Pt2TiS3Se3 (space group R3)
functional: r2SCAN+rVV10
formation energy per atom: -0.74 eV/atom